Cu2O(100) with 5.6 bridging OH per nm² (a model of copper's native oxide), tricarbonyl(trimethylenemethane)ruthenium adsorbed on a full inhibitor layer of butylphosphonic acid (bound by BuPO3H2 + OH* → PC4H10O3* + H2O; 5.6 per nm²), less one molecule per cell,, 1.43 nm² cell, gas at 10 Pa / transition-state theory on rev-vdW-DF2//r²SCAN+rVV10 (remark: not checked against measurements; the reference layer relaxed to a lower form; with estimated vibrations) / log10(equilibrium coverage) of the molecularly adsorbed species at 250 °C, as a fraction of sites and with reactions neglected -9.3